First-principles data

Compound & Case & Functional & Remark & Result \\
\hline
gas-phase reaction SiCl2(CH3)2 → SiCl(CH2)(CH3) + HCl & - & ωB97M-V//PBE0-D3(BJ) & this method missed its lab check on main-group barriers; the saddle lies below the separated products & Eyring activation enthalpy at 298 K (single step) 325.4 kJ mol⁻¹ \\
gas-phase reaction SiMe3(NEtMe) → SiHMe3 + MeN=CHMe & - & r2SCAN-D4//PBE0-D3(BJ) & not checked against measurements & one-step enthalpy of the transition state relative to the reactants at 298 K 303.7 kJ mol⁻¹ \\
gas-phase reaction TiCp2Me2 + HF → TiCp2MeF + CH4 & - & ωB97M(2)//PBE0-D3(BJ) & not checked against measurements; the barrier from the reactants' complex may be much higher & ΔH‡ (298 K), one step, relative to separated reactants 27.3 kJ mol⁻¹ \\
gas-phase reaction MoO2Br2 + Si(OH)(NH2)3 → MoO2(OSi(NH2)3)Br + HBr & second reactant: a molecular model of a silanol on nitride; surface modeled: silicon nitride & PBE0-D3(BJ)//ωB97X-D3(BJ) & not checked against measurements; the saddle lies below the separated products; another of the model's groups binds in the highest saddle, which may lie too low & ΔH‡(298 K) relative to separated reactants on the singlet surface -12.8 kJ mol⁻¹ \\
gas-phase protolysis MoOCl4 + (CH3)3CNH2 → MoO((CH3)3CNH)Cl3 + HCl & - & r2SCAN-D4//ωB97X-D3(BJ) & the same calculation in ωB97M-V missed its lab check on activation energies & ΔH‡(298 K) relative to separated reactants on the singlet surface 17.5 kJ mol⁻¹ \\
gas-phase reaction Zn(NEt2)2 + H2S → Zn(NEt2)(SH) + HNEt2 & - & r2SCAN-D4//PBE0-D3(BJ) & not checked against measurements; the reactants first form a complex; the barrier from the reactants' complex may be much higher & ΔH‡ (298 K), one step, relative to separated reactants -15.0 kJ mol⁻¹ \\
formation of CoH(CH$_3$)(CO)$_2$(NO) from Co(CO)$_2$(NO) and CH$_4$ by gas-phase oxidative addition & - & ωB97M-V//ωB97X-D3(BJ) & this method missed its lab check on activation energies; spin-contaminated & ΔH‡(298 K) relative to separated reactants on the singlet surface 128.3 kJ mol⁻¹ \\
gas-phase reaction Mg(OtBu)2 + NH3 → Mg(NH2)(OtBu) + tBuOH & - & ωB97M(2)//PBE0-D3(BJ) & not checked against measurements; the saddle lies below the separated products; the reactants first form a complex; the barrier from the reactants' complex may be much higher & ΔH‡ (298 K), one step, relative to separated reactants -36.2 kJ mol⁻¹ \\
gas-phase reaction In(OtBu)3 + NH3 → In(NH2)(OtBu)2 + tBuOH & - & PBE0-D3(BJ) & not checked against measurements; the saddle lies below the separated products; the reactants first form a complex; the barrier from the reactants' complex may be much higher & ΔH‡ (298 K), one step, relative to separated reactants -43.9 kJ mol⁻¹; Eyring activation entropy of one step at 298 K and 1 bar, with separated reactants as reference -150 J/(mol K) \\
gas-phase reaction TiCp(OMe)3 + HF → TiF(OMe)3 + CpH & - & ωB97M(2)//PBE0-D3(BJ) & not checked against measurements; the barrier from the reactants' complex may be much higher & ΔH‡ (298 K), one step, relative to separated reactants 54.7 kJ mol⁻¹ \\
gas-phase formation of Al(SiH$_3$)(CH$_3$)$_2$ and SiH$_3$CH$_3$ from Al(CH$_3$)$_3$ and Si$_2$H$_6$ by silylation & - & r2SCAN-D4//ωB97X-D3(BJ) & not checked against measurements & ΔH‡(298 K) relative to separated reactants on the singlet surface 109.5 kJ mol⁻¹ \\
the gas-phase reaction SiF3(OMe) → SiHF3 + HCHO & - & ωB97M-V//PBE0-D3(BJ) & not checked against measurements & one-step enthalpy of the transition state relative to the reactants at 298 K 334.0 kJ mol⁻¹; one-step Gibbs energy of the transition state relative to the reactants at 298 K and 1 bar 338 kJ mol⁻¹; one-step Gibbs energy of the transition state relative to the reactants at 500 K and 1 bar 340 kJ mol⁻¹; one-step Gibbs energy of the transition state relative to the reactants at 700 K and 1 bar 342 kJ mol⁻¹ \\